According to PET-MAD-S 1.6 (machine-learned potential), ordered Hf0.5Ti0.5Pd2Al (P-6m2) has a shear modulus (Hill average) of 57.93 GPa, a Young's modulus (Hill average) of 154.5 GPa, an elastic constant C11 of 247.2 GPa, an elastic constant C12 of 119.2 GPa, an elastic constant C13 of 94.70 GPa and an elastic constant C33 of 278.8 GPa.
According to PBEsol, WAlO4 (Cmmm) has a formation energy of -2.52 eV/atom.
At the PBEsol+U+SOC level, a (10-10) film of YZn2Ga (about 7 Å thick (on the ordered crystal's own axes), with Gd for the outermost Y) shows a work function of 3.11 eV.
According to HSE06, PdNiAuIn2 (P3m1) has a computed band gap of 0.00 eV.
At the r2SCAN level, the point defect Ta_Ti^{0} (8-fold site) in Ti3TaRu4 (P4/mmm) (32-atom host supercell) shows a mean outward shift of the defect site's first shell of neighbours of 0.013 Å and a largest shift of a host atom of 0.023 Å.
At the HSEsol level, LaYAl2 (I4/mmm) shows a density of states within about 0.4 eV of the Fermi level of 0.293 states/eV per atom.
According to N12, Al5PSb4 (R3m) has a hole mass (harmonic mean over directions) of 0.198 m_e.
At the r2SCAN level, the point defect Fe_Al (next to 6 Al and 8 Ru) in Ru2Al3 (I4/mmm) (substitution level 1/15) shows a lattice constant a of 3.074 Å, a lattice constant c of 14.28 Å, a mean distance from the doped site to its 14 nearest neighbours of 2.779 Å and a change in volume per atom of -0.188 %.
According to r2SCAN-L, germanium (I4/mmm) has a density of states within about 0.4 eV of the Fermi level of 0.478 states/eV per atom.
At the PBEsol level, the point defect S_Se (site 1 of 2) in ordered AgGaSe1.5Te0.5 (C2) (substitution level 1/12) shows a substitution energy of -0.19 eV.
At the MACE-MPA-0 (machine-learned potential) level, ordered Al0.5Ga0.5SiO3 (P31m) shows a bulk modulus of 145 GPa.
According to HSE06, the point defect Ca_Zn in zinc tungsten oxide (P2/c) (substitution level 1/4) has a computed widest gap near the Fermi level of 4.804 eV and a computed gap between filled and empty levels of 4.804 eV.
At the r2SCAN level, Y substituting for Ca (site 2 of 3) in SrCa6Mg2 (P4/mmm) (1 in 24) shows a lattice constant a of 5.266 Å, a lattice constant c of 13.20 Å, a mean distance from the doped site to its 12 nearest neighbours of 3.845 Å and a change in volume per atom of -0.897 %.
At the r2SCAN level, CuAlGe (F-43m) shows a density of states within about 0.2 eV of the Fermi level of 0.235 states/eV per atom and a mean Fermi velocity of 10.04 10⁵ m/s.
According to r2SCAN, the point defect Vac_Cd^{0} (site 2 of 5) in Cd5ZnS5Se (Cm) (36-atom host supercell, chemical potentials taken from the elemental phases) has a formation energy of 4.46 eV.
At the HSE06 level, the (110) surface plane of Pt4Ni4Ga (I4/mmm) (thickness t = 11.1 Å) (remark: doubtful: the cells may be in different spin or electronic states, so their differences needn't come from the stated change) shows a density of states within about 0.2 eV of the Fermi level of 0.335 states/eV per atom, a spin polarisation near the Fermi level of -22.26 % and a largest spin moment on one atom of 1.262 μB.
At the HSE06 level, the point defect Sb_Ti in Li2Ag2TiS4 (I-42m) (substitution level 1/4) shows a substitution energy of 5.84 eV.
At the HISS level, Sc3NiZn2 (C2/m) shows a density of states within about 0.4 eV of the Fermi level of 0.486 states/eV per atom.
According to r2SCAN, the point defect Vac_Mo^{0} in Nb2W2MoC5 (P3m1) (40-atom host supercell) has a mean outward shift of the defect site's first shell of neighbours of 0.120 Å and a largest shift of a host atom of 0.152 Å.
According to r2SCAN, the (110) surface plane of ordered Ba0.75Ca0.25 (P4/mmm) (thickness t = 10.1 Å) has a mean distance to the nearest neighbour of 4.108 Å, a distance between the film's outermost nuclei of 7.251 Å and a shortest distance between two atoms of 3.988 Å.
At the PBEsol level, V substituting for Zr (next to 12 Al, 3 Y and 1 Zr) in YZr3Al8 (P3m1) (1 in 9) shows a density of states within about 0.4 eV of the Fermi level of 0.427 states/eV per atom, a spin polarisation near the Fermi level of -0.30 %, a net spin moment of the cell of 2.16 μB and a largest spin moment on one atom of 1.864 μB.
At the PBEsol level, the (100) surface plane of CdZn2STe2 (I-4m2) (thickness t = 8.4 Å) shows an electron affinity of 3.98 eV.
According to r2SCAN, TiNbCo2Cu (Pmc21) has a bulk modulus of 186 GPa.
At the HSE03 level, GdCuCd (P-62m) shows a net magnetic moment of 2.53 μB/atom.